Formula	Space group	Functional	Remark	Result
C22H18Cl4O4	C2/m, #12	r²SCAN+rVV10	-	enthalpy of formation -0.2 eV per atom
C7H12CuN5S3	P21/m, #11	r²SCAN+rVV10	-	electron m* (∥ b) 2.0 m_0; electron effective mass m_e* at 19° from the (001) normal 3.7 m_0; effective electron mass at 19° to the a direction 9.5 m_0
ZrPaLiS4	Imma, #74	r2SCAN meta-GGA	-	enthalpy of formation -1.8 eV per atom
BaCaAl4	P-3m1	r2SCAN meta-GGA	-	worst-axis resistivity scaling figure of merit ρ_0 × λ 24.4 ×10⁻¹⁶ Ω m²
Bi2Te3	C2/m, #12	r²SCAN+rVV10	elastically unstable	second-order elastic constant C44 22.3 GPa; second-order elastic constant C55 17.5 GPa; second-order elastic constant C66 2.9 GPa; second-order elastic constant C15 -3.4 GPa; second-order elastic constant C25 13.1 GPa; second-order elastic constant C35 4.9 GPa
Ga2BiAs	P-4m2	r²SCAN+rVV10	-	modulus of rigidity 32.9 GPa; Young's modulus 82.6 GPa; Poisson's ratio (μ) 0.26; theoretical density 6.57 g cm⁻³; B 56.5 GPa; universal anisotropy index A^U 0.39
NaB3H8	Pmn21	r²SCAN+rVV10	-	average Bader volume of Na 9.5 Å³; average Bader volume of B 4.7 Å³; average Bader volume of H 9.1 Å³
RhYSbO	P4/nmm, #129	r2SCAN meta-GGA	-	bulk modulus K 94 GPa
Fe5Si	Cmmm, #65	r2SCAN meta-GGA	-	worst-axis resistivity scaling figure of merit ρ_0 × λ 13.1 ×10⁻¹⁶ Ω m²; transport spin polarization 59 %
Zn2Ru2YC	P4/mmm, #123	r2SCAN meta-GGA	-	C 2p orbital occupancy per atom 3.2; barycentre of the filled part of the C 2p band referenced to the Fermi energy -4.67 eV
SnGa2Au4	Cmmm, #65	r2SCAN meta-GGA	-	enthalpy of formation -0.1 eV per atom
MgCoO2H2Cl2	P3m1, #156	r²SCAN+U+rVV10	-	average Bader volume of Mg 5.2 Å³; average Bader volume of Co 10.2 Å³; average Bader volume of O 15.5 Å³; average Bader volume of H 2.1 Å³; average Bader volume of Cl 24.6 Å³